Computed values

1. Sc5RuAu4 (P4/mmm): PBEsol+SOC DOS near EF (about ±0.4 eV) 0.704 states/eV per atom
2. ordered Zr0.75Ti0.25O2 (Cmmm): DFT-r2SCAN lattice parameter a 6.776 Å, b-axis lattice constant 6.795 Å, cell length c 6.374 Å